| crystal | space group | system | theory | remark | result |
|---|---|---|---|---|---|
| GaAlNAs | R3m | - | DFT (PBEsol) | - | theoretical energy band gap 0.00 eV |
| BiYO2Te | I4mm | ε = +2.4% along [100], all other strain components zero | PBE+D3(BJ) | - | average nearest-neighbour interatomic distance 2.506 Å; minimum first-shell distance around Te 3.413 Å; longest Te–neighbour distance in the first coordination sphere 4.313 Å |
| ordered Sn0.5Si0.5O2 | P2_1 | +1.2% strain applied along the [100] axis | AM05 | - | hole effective mass mh* harmonically averaged over directions 4.499 m0 |
| Pb3ZrTi2O9 | Cmmm | - | PBEsol+U | - | cell volume per atom 13.0 Å³ per atom |
| ordered Ga0.25Al0.75N | P3m1 | -0.8% strain applied along the [0001] axis | r2SCAN meta-GGA | - | cell volume per atom 10.6 Å³ per atom |
| Ta2VN3 | P-62m | - | MACE-MPA-0 (machine-learned potential) | - | stiffness matrix element C44 97.16 GPa; VRH Poisson's ratio 0.445 |
| Cd2GeZnO4 | Amm2 | under an applied pressure of 6 GPa | HSE06@PBE | - | theoretical energy band gap 1.75 eV |
| Pt2AgCu | Fm-3m | - | DFT (PBEsol) | - | cell volume per atom 14.6 Å³ per atom |
| MnHfO3 | R-3 | - | HSE06 hybrid DFT | - | theoretical energy band gap 4.83 eV |
| ordered TlGaSe0.5Te1.5 | Fmm2 | (100) biaxial strain, ε = -1% | DFT (PBEsol) | - | unit-cell parameter a 6.692 Å; cell parameter along the b axis 11.49 Å; unit-cell parameter c 11.64 Å; D_calc 7.493 g/cm³; average nearest-neighbour interatomic distance 2.753 Å; minimum first-shell distance around Se 2.458 Å |
| AlSbP2I2 | P2/m | - | PET-MAD-S 1.6 (machine-learned potential) | doubtful: it relaxed to a cell whose proportions differ from the given one's by over 8%; without LO-TO splitting | highest Γ-point phonon frequency 496 cm⁻¹ |
| NaGdSSe | R3m | (0001) biaxial strain, ε = -1.5% | MACE-MPA-0 (machine-learned potential) | - | strain energy per atom 3.400 meV atom⁻¹; ⟨σ∥⟩ (tension positive) -1.472 GPa |
| Li2InN | Cmcm | - | PET-MAD-S 1.6 (machine-learned potential) | doubtful: it relaxed to a cell whose proportions differ from the given one's by over 8% | lowest Γ-point phonon frequency excluding acoustic modes (imaginary reported as negative) 36.24 cm⁻¹ |
| RbScTi2O6 | I-42m | under an applied pressure of 10 GPa | PET-MAD-S 1.6 (machine-learned potential) | - | cell volume per atom 10.8 Å³ per atom |
| EuCo2Si2 | I4/mmm | (001) biaxial strain, ε = -1% | DFT (PBE) | - | (001) out-of-plane strain 0.948 % |
| ZrGeO4 | Cmmm | - | DFT (PBEsol) | - | lowest Γ-point phonon frequency excluding acoustic modes (imaginary reported as negative) 122.8 cm⁻¹; direction-averaged optical dielectric constant 4.934; long-wavelength index of refraction (isotropic average) 2.221 |